Simulation summary

r²SCAN+rVV10 predicts that PbAgNaCl4 (Imma) has a field gradient Vzz (Na) of 0.32 ×10²¹ V/m², a field gradient's asymmetry (Na) of 0.16, a quadrupole coupling size (Na) of 0.799 MHz, a highest NQR line (Na) of 0.401 MHz, a field gradient Vzz (Ag) of -6.00 ×10²¹ V/m² and a field gradient's asymmetry (Ag) of 0.34.
DFT-r2SCAN predicts that LuRbP2S6 (P-1) has a field gradient Vzz (Rb) of -1.42 ×10²¹ V/m², a field gradient's asymmetry (Rb) of 0.89, a quadrupole coupling size (Rb) of 4.58 MHz, a highest NQR line (Rb) of 2.58 MHz, a field gradient Vzz (Lu) of 10.9 ×10²¹ V/m² and a field gradient's asymmetry (Lu) of 0.56.
r²SCAN+U gives TlCuHg2F8 (P-1) a field gradient Vzz (Tl) of 14.3 ×10²¹ V/m², a field gradient's asymmetry (Tl) of 0.92, a field gradient Vzz (Cu) of -17.4 ×10²¹ V/m², a field gradient's asymmetry (Cu) of 0.10, a quadrupole coupling size (Cu) of 92.4 MHz and a highest NQR line (Cu) of 46.3 MHz.
DFT-r2SCAN predicts that Au2RhY (I4/mmm) has a field gradient Vzz (Y) of -1.60 ×10²¹ V/m², a field gradient's asymmetry (Y) of 0.00, a field gradient Vzz (Rh) of -14.2 ×10²¹ V/m² and a field gradient's asymmetry (Rh) of 0.00.
r²SCAN+U+rVV10 gives C6H12MnO14P2 (P-1) a field gradient Vzz (Mn) of 4.10 ×10²¹ V/m², a field gradient's asymmetry (Mn) of 0.39, a quadrupole coupling size (Mn) of 32.7 MHz, a highest NQR line (Mn) of 9.55 MHz, a field gradient Vzz (P) of -5.49 ×10²¹ V/m² and a field gradient's asymmetry (P) of 0.88.
DFT-r2SCAN predicts that In2Pd9Ta (P4/mmm) has a field gradient Vzz (In) of 0.98 ×10²¹ V/m², a field gradient's asymmetry (In) of 0.00, a quadrupole coupling size (In) of 18.2 MHz and a highest NQR line (In) of 3.03 MHz.
DFT-r2SCAN predicts that ZnLuRbO3 (Cmcm) has a field gradient Vzz (Rb) of 6.72 ×10²¹ V/m², a field gradient's asymmetry (Rb) of 0.20, a quadrupole coupling size (Rb) of 21.7 MHz, a highest NQR line (Rb) of 10.9 MHz, a field gradient Vzz (Lu) of 16.0 ×10²¹ V/m² and a field gradient's asymmetry (Lu) of 0.95.
DFT-r2SCAN gives NiCo2Fe8 (C2/m) a field gradient Vzz (Co) of -1.41 ×10²¹ V/m², a field gradient's asymmetry (Co) of 0.32, a quadrupole coupling size (Co) of 14.4 MHz, a highest NQR line (Co) of 3.04 MHz, a field gradient Vzz (Ni) of 1.30 ×10²¹ V/m² and a field gradient's asymmetry (Ni) of 0.67.
r²SCAN+rVV10 predicts that Ga2BaI8 (C2/m) has a field gradient Vzz (Ba) of -7.83 ×10²¹ V/m², a field gradient's asymmetry (Ba) of 0.34, a quadrupole coupling size (Ba) of 44.7 MHz, a highest NQR line (Ba) of 22.8 MHz, a field gradient Vzz (Ga) of -1.99 ×10²¹ V/m² and a field gradient's asymmetry (Ga) of 0.97.
DFT-r2SCAN predicts that cesium sulfamate (CsNH2SO3) (Pnma) has a field gradient Vzz (Cs) of -3.66 ×10²¹ V/m², a field gradient's asymmetry (Cs) of 0.66, a quadrupole coupling size (Cs) of 0.303 MHz, a highest NQR line (Cs) of 0.062 MHz, a field gradient Vzz (N) of -9.04 ×10²¹ V/m² and a field gradient's asymmetry (N) of 0.30.
DFT-r2SCAN gives calcium dihydrogen arsenate (CaH4As2O8) (P-1) a field gradient Vzz (Ca) of -2.56 ×10²¹ V/m², a field gradient's asymmetry (Ca) of 0.43, a quadrupole coupling size (Ca) of 2.53 MHz and a highest NQR line (Ca) of 0.532 MHz.
DFT-r2SCAN gives Zr6AuGa (Pm-3) a field gradient Vzz (Zr) of 12.3 ×10²¹ V/m², a field gradient's asymmetry (Zr) of 0.39, a quadrupole coupling size (Zr) of 52.4 MHz, a highest NQR line (Zr) of 15.3 MHz, a field gradient Vzz (Au) of 0.00 ×10²¹ V/m² and a field gradient Vzz (Ga) of 0.00 ×10²¹ V/m².
DFT-r2SCAN gives Ni2Hf2Mg3 (Cmmm) a field gradient Vzz (Hf) of 14.4 ×10²¹ V/m², a field gradient's asymmetry (Hf) of 0.20, a quadrupole coupling size (Hf) of 1173 MHz, a highest NQR line (Hf) of 250 MHz, a field gradient Vzz (Ni) of 5.32 ×10²¹ V/m² and a field gradient's asymmetry (Ni) of 0.03.
r²SCAN+rVV10 predicts that InSe2 (C2/m) has a field gradient Vzz (In) of 7.39 ×10²¹ V/m², a field gradient's asymmetry (In) of 0.12, a quadrupole coupling size (In) of 138 MHz and a highest NQR line (In) of 22.9 MHz.
DFT-r2SCAN gives Bi2InNbO7 (Imma) a field gradient Vzz (In) of 11.9 ×10²¹ V/m², a field gradient's asymmetry (In) of 0.62, a quadrupole coupling size (In) of 222 MHz, a highest NQR line (In) of 35.8 MHz, a field gradient Vzz (Nb) of 8.25 ×10²¹ V/m² and a field gradient's asymmetry (Nb) of 0.02.
r²SCAN+rVV10 gives SnLa3K3S8 (R-3m) a field gradient Vzz (K) of -1.76 ×10²¹ V/m², a field gradient's asymmetry (K) of 0.09, a quadrupole coupling size (K) of 2.57 MHz, a highest NQR line (K) of 1.29 MHz, a field gradient Vzz (La) of 10.5 ×10²¹ V/m² and a field gradient's asymmetry (La) of 0.26.
r²SCAN+U+rVV10 gives MnAgSbCl6 (P-31c) a field gradient Vzz (Sb) of 1.74 ×10²¹ V/m², a field gradient's asymmetry (Sb) of 0.00, a quadrupole coupling size (Sb) of 22.8 MHz, a highest NQR line (Sb) of 6.83 MHz, a field gradient Vzz (Cl) of -10.5 ×10²¹ V/m² and a field gradient's asymmetry (Cl) of 0.68.
DFT-r2SCAN gives Sc2Y5 (C2/c) a field gradient Vzz (Sc) of 0.38 ×10²¹ V/m², a field gradient's asymmetry (Sc) of 0.43, a quadrupole coupling size (Sc) of 2.03 MHz and a highest NQR line (Sc) of 0.427 MHz.
DFT-r2SCAN gives GaPdRuHf (I-4m2) a field gradient Vzz (Hf) of -1.94 ×10²¹ V/m², a field gradient's asymmetry (Hf) of 0.00, a quadrupole coupling size (Hf) of 158 MHz, a highest NQR line (Hf) of 33.8 MHz, a field gradient Vzz (Ru) of 2.53 ×10²¹ V/m² and a field gradient's asymmetry (Ru) of 0.00.
r²SCAN+U predicts that CrMgAgCl6 (P-31c) has a field gradient Vzz (Ag) of -1.65 ×10²¹ V/m², a field gradient's asymmetry (Ag) of 0.00, a field gradient Vzz (Mg) of 0.24 ×10²¹ V/m², a field gradient's asymmetry (Mg) of 0.00, a quadrupole coupling size (Mg) of 1.17 MHz and a highest NQR line (Mg) of 0.351 MHz.
DFT-r2SCAN predicts that FeMn2Cr (P4/mmm) has a field gradient Vzz (Cr) of 3.33 ×10²¹ V/m², a field gradient's asymmetry (Cr) of 0.00, a quadrupole coupling size (Cr) of 12.1 MHz, a highest NQR line (Cr) of 6.04 MHz, a field gradient Vzz (Mn) of -2.86 ×10²¹ V/m² and a field gradient's asymmetry (Mn) of 0.92.
DFT-r2SCAN predicts that RuNb2Zr2 (I4/mmm) has a field gradient Vzz (Zr) of -1.86 ×10²¹ V/m², a field gradient's asymmetry (Zr) of 0.00, a quadrupole coupling size (Zr) of 7.94 MHz, a highest NQR line (Zr) of 2.38 MHz, a field gradient Vzz (Nb) of 5.44 ×10²¹ V/m² and a field gradient's asymmetry (Nb) of 0.00.
DFT-r2SCAN gives monoclinic silicon pyrophosphate (P2_1/c) a field gradient Vzz (Si) of -0.46 ×10²¹ V/m² and a field gradient's asymmetry (Si) of 0.77.
r²SCAN+U gives VK2RbF6 (P2_1/c) a field gradient Vzz (Rb) of -3.48 ×10²¹ V/m², a field gradient's asymmetry (Rb) of 0.59, a quadrupole coupling size (Rb) of 11.2 MHz, a highest NQR line (Rb) of 5.94 MHz, a field gradient Vzz (K) of 1.53 ×10²¹ V/m² and a field gradient's asymmetry (K) of 0.95.